Computed values

DFT (PBEsol) run on MgGeP2 in I-42d, +2% biaxial strain in the (001) plane finished: strong optical absorption onset E_onset at 10 μm⁻¹ = 2.088 eV, R(589 nm) = 40.62 %, refractive index at 589 nm = 4.450, extinction coefficient k at 589 nm = 0.523, refractive index at 193 nm = 1.397, extinction coefficient k at 193 nm = 2.546
mBEEF run on CrSb3Se6S2 in C2/m finished: magnetization M = 0.18 μ_B/atom
DFT (LDA) run on LaTlSe2 in R-3m finished: cell volume per atom = 29.7 Å³ per atom
MACE-MPA-0 (machine-learned potential) run on RuIr in P-3m1 finished: cell volume per atom = 14.1 Å³ per atom
DFT (r2SCAN) run on thortveitite-type indium germanate, under biaxial strain of -2.4% in the (100) plane finished: E_strained − E_unstrained = 9.626 meV atom⁻¹, average in-plane stress (tensile positive) = -4.674 GPa
RPA@r²SCAN run on Zr5Zn2Al in I4/mmm finished: formation energy from the elements = -0.27 eV atom⁻¹
TPSS run on δ-tungsten mononitride in P-6m2, uniaxial strain ε = +4.5% along [0001] finished: electronic density of states near the Fermi level (within about 0.2 eV) = 0.546 states/eV per atom, avg. Fermi velocity vF = 6.940 10⁵ m/s
PET-OMat-S (machine-learned potential) run on GdCoAl5 in P4/mmm finished: bulk modulus = 92 GPa
r²SCAN+rVV10 run on Cu5In2 in Cccm finished: cell volume per atom = 14.3 Å³ per atom
WC run on Mg4S2SeTe in P4/mmm (remark: doubtful) finished: hole eff. mass (directional harmonic avg.) = 0.377 m_e
DFT (r2SCAN) run on Ti2Ag2CoCuAl2 in P-4m2 finished: magnetization M = 0.14 μ_B/atom
rVV10 run on C16H4F6P2O2 in P-1 finished: cell volume per atom = 11.8 Å³ per atom